Simulation summary

With PBE0-D3(BJ), we obtain for the gas-phase reaction MoOI4 → MoOI3 + I (remark: not checked against measurements) a reaction enthalpy at 298 K of 87.0 kJ/mol and a reaction entropy at 298 K and 1 bar of 138 J/(mol K).
Calculations on the gas-phase reaction CoCl2(tmeda) + HF → CoFCl(tmeda) + HCl (tmeda: tetramethylethylenediamine) with PBE0-D3(BJ) (remark: not checked against measurements) yield a reaction enthalpy at 298 K of 54.6 kJ/mol and a reaction entropy at 298 K and 1 bar of 14 J/(mol K).
With PBE0-D3(BJ)//ωB97X-D3(BJ), we obtain for the gas-phase abstraction Ta((CH3)3CN)(N(CH3)2)3 + H → Ta((CH3)3CN)(CH3NCH2)(N(CH3)2)2 + H2 (remark: the same calculation in ωB97M-V missed its lab check on transition metals' reaction enthalpies) a reaction enthalpy at 298 K of -54.7 kJ/mol.
With r2SCAN+rVV10//PBE0-D3(BJ), we obtain for the gas-phase reaction AlH2(EtCp) → AlH(EtCp) + H (remark: not checked against measurements) a reaction enthalpy at 298 K of 318.4 kJ/mol.
Calculations on the gas-phase reaction CH3CH2CH3 → C2H5 + CH3 with ωB97M-V//PBE0-D3(BJ) yield a reaction enthalpy at 298 K of 373.0 kJ/mol.
With ωB97M-V//PBE0-D3(BJ), we obtain for the gas-phase reaction SiMe3(NHiPr) → SiHMe3 + HN=CMe2 (remark: not checked against measurements) a reaction enthalpy at 298 K of 136.6 kJ/mol, a Gibbs energy of reaction at 298 K and 1 bar of 88 kJ/mol, a Gibbs energy of reaction at 500 K and 1 bar of 53 kJ/mol and a Gibbs energy of reaction at 700 K and 1 bar of 19 kJ/mol.
Calculations on the gas-phase reaction HN(CH3)2 → CH3NCH2 + H2 with CCSD(T)//PBE0-D3(BJ) (remark: not checked against measurements) yield a reaction enthalpy at 298 K of 96.5 kJ/mol.
With r2SCAN+rVV10//PBE0-D3(BJ), we obtain for the gas-phase reaction Si(CH3)3(N(C(CH3)(NCH3))(CH3)) → CH3NC(CH3)NCH2 + SiH(CH3)3 (remark: not checked against measurements) a reaction enthalpy at 298 K of 182.8 kJ/mol.
Calculations on the gas-phase reaction CH3CH2OH + Si(NH2)4 → NH3 + Si(NH2)3(OCH2CH3) (second reactant: a molecular model of an amino group; surface modeled: silicon nitride) with PBE0-D3(BJ)//ωB97X-D3(BJ) (remark: not checked against measurements) yield a reaction enthalpy at 298 K of -45.2 kJ/mol.
With PW6B95-D3(BJ)//ωB97X-D3(BJ), we obtain for the exchange reaction Co(CH₂CHCH₂)(CO)₃(g) + Zn(C₂H₅)₂(g) → Co(C₂H₅)(CO)₃(g) + Zn(CH₂CHCH₂)(C₂H₅)(g) (remark: not checked against measurements) a reaction enthalpy at 298 K of 77.3 kJ/mol.
Calculations on the gas-phase reaction InH2(NHMe) → InH3 + HN=CH2 with PBE0-D3(BJ) (remark: not checked against measurements) yield a reaction enthalpy at 298 K of 135.6 kJ/mol and a reaction entropy at 298 K and 1 bar of 138 J/(mol K).
With CCSD(T)//PBE0-D3(BJ), we obtain for the gas-phase reaction HN(CH3)2 → CH3NH + CH3 a reaction enthalpy at 298 K of 336.2 kJ/mol.
With PW6B95-D3(BJ)//ωB97X-D3(BJ), we obtain for the gas-phase protolysis Rh(C2H4)2Cp + CH3OH → Rh(C2H4)2(CH3O) + CpH (remark: the same calculation in ωB97M-V missed its lab check on transition metals' reaction enthalpies) a reaction enthalpy at 298 K of 166.8 kJ/mol.
Calculations on the protonolysis reaction TaBr₅(g) + HCOOH(g) → Ta(HCOO)Br₄(g) + HBr(g) with PW6B95-D3(BJ)//ωB97X-D3(BJ) (remark: the same calculation in ωB97M-V missed its lab check on transition metals' reaction enthalpies) yield a reaction enthalpy at 298 K of -16.4 kJ/mol.
With PBE0-D3(BJ)//ωB97X-D3(BJ) (ωB97X-V for some structures), we obtain for the gas-phase oxidative addition MoCp(CO)(NO) + Si2H6 → Mo(SiH3)2Cp(CO)(NO) (remark: the same calculation in ωB97M-V missed its lab check on transition metals' reaction enthalpies) a reaction enthalpy at 298 K of -186.5 kJ/mol.
With rev-vdW-DF2//PBE0-D3(BJ), we obtain for the gas-phase reaction SiCl4 → SiCl3 + Cl a reaction enthalpy at 298 K of 434.6 kJ/mol.
Calculations on the gas-phase addition reaction of MoO₂F₂ with HCl giving MoO(OH)ClF₂ with CCSD(T)//ωB97X-D3(BJ) (remark: not checked against measurements) yield a reaction enthalpy at 298 K of -8.1 kJ/mol.
Calculations on the gas-phase reaction Pb(NMe2)4 → PbH(NMe2)3 + MeN=CH2 with ωB97M-V//PBE0-D3(BJ) (remark: not checked against measurements) yield a reaction enthalpy at 298 K of 65.9 kJ/mol, a Gibbs energy of reaction at 298 K and 1 bar of 10 kJ/mol, a Gibbs energy of reaction at 500 K and 1 bar of -30 kJ/mol and a Gibbs energy of reaction at 700 K and 1 bar of -70 kJ/mol.
With r2SCAN-D4//PBE0-D3(BJ), we obtain for the gas-phase reaction Co(EtCp)2 → Co(EtCp) + EtCp (remark: not checked against measurements; a ground state's spin is unsure) a reaction enthalpy at 298 K of 389.2 kJ/mol.
Calculations on the gas-phase reaction CoCp2 + H2O → CoCp(OH) + CpH with ωB97M-V//PBE0-D3(BJ) (remark: not checked against measurements; unsure, as CCSD(T) disagrees; a ground state's spin is unsure) yield a reaction enthalpy at 298 K of 90.8 kJ/mol, a Gibbs energy of reaction at 298 K and 1 bar of 74 kJ/mol, a Gibbs energy of reaction at 500 K and 1 bar of 62 kJ/mol and a Gibbs energy of reaction at 700 K and 1 bar of 50 kJ/mol.
Calculations on the gas-phase protolysis Rh(C2H4)2(acac) + HCl → Rh(C2H4)2Cl + Hacac (Hacac: acetylacetone (enol), acac: acetylacetonate) with r2SCAN-D4//ωB97X-D3(BJ) (remark: the same calculation in ωB97M-V missed its lab check on transition metals' reaction enthalpies) yield a reaction enthalpy at 298 K of 56.9 kJ/mol.
Calculations on the gas-phase reaction SbH2(NH2) → SbH + NH3 with PBE0-D3(BJ) (remark: not checked against measurements) yield a reaction enthalpy at 298 K of 66.9 kJ/mol and a reaction entropy at 298 K and 1 bar of 120 J/(mol K).
Calculations on the gas-phase reaction CH2C(NH2)NH2 → CH2CNH2 + NH2 with optB88-vdW//PBE0-D3(BJ) (remark: not checked against measurements) yield a reaction enthalpy at 298 K of 408.6 kJ/mol.
With r2SCAN-D4//PBE0-D3(BJ), we obtain for the gas-phase reaction Te(NEt2)2 → Te(NHEt)(NEt2) + C2H4 (remark: not checked against measurements) a reaction enthalpy at 298 K of 78.8 kJ/mol.
With PW6B95-D3(BJ)//ωB97X-D3(BJ), we obtain for the gas-phase ligand exchange Ni(CH2CHCH2)Cp + AlI3 → NiCpI + Al(CH2CHCH2)I2 (remark: not checked against measurements) a reaction enthalpy at 298 K of 27.5 kJ/mol.
With ωB97M(2)//PBE0-D3(BJ), we obtain for the gas-phase reaction PBr3 + NH3 → PBr2(NH2) + HBr (remark: not checked against measurements) a reaction enthalpy at 298 K of 3.2 kJ/mol.
With PBE0-D3(BJ), we obtain for the gas-phase reaction Al(CH3)2F → Al(CH3)F + CH3 (remark: not checked against measurements) a reaction enthalpy at 298 K of 334.9 kJ/mol and a reaction entropy at 298 K and 1 bar of 148 J/(mol K).
Calculations on the gas-phase reaction InH2Ph → InH + C6H6 with CCSD(T)//PBE0-D3(BJ) (remark: not checked against measurements) yield a reaction enthalpy at 298 K of -20.6 kJ/mol.
With ωB97M-V//ωB97X-D3(BJ), we obtain for the homogeneous gas reaction in which IrCl(CO)₂ oxidatively adds SiH₂Cl₂ to afford IrH(SiHCl₂)Cl(CO)₂ (remark: this method missed its lab check on transition metals' reaction enthalpies) a reaction enthalpy at 298 K of -139.3 kJ/mol, a Gibbs energy of reaction at 100 °C and 1 bar of -74.4 kJ/mol, a Gibbs energy of reaction at 200 °C and 1 bar of -56.2 kJ/mol, a Gibbs energy of reaction at 300 °C and 1 bar of -38.0 kJ/mol and a Gibbs energy of reaction at 400 °C and 1 bar of -20.0 kJ/mol.
Calculations on the gas-phase reaction CH3N(CH3)CH2CHNCH3 → CH3N(CH3)CH2CHN + CH3 with ωB97M(2)//PBE0-D3(BJ) (remark: not checked against measurements) yield a reaction enthalpy at 298 K of 315.8 kJ/mol.
With RPBE//PBE0-D3(BJ), we obtain for the gas-phase reaction SiH(CH3)3 → Si(CH3)2 + CH4 (remark: not checked against measurements) a reaction enthalpy at 298 K of 192.8 kJ/mol.
With PBE0-D3(BJ)//ωB97X-D3(BJ), we obtain for the exchange reaction RuF₅(g) + BH₃(g) → RuHF₄(g) + BH₂F(g) (remark: not checked against measurements) a reaction enthalpy at 298 K of -234.8 kJ/mol.